LiZnMnF6 (space group P321) by PBE+U → cell parameter a 8.818 Å, c 4.647 Å
TiCa₂TeO₆ (space group C2/m, #12) by SevenNet-l3i5 (machine-learned potential) → atomic volume 12.8 Å³/atom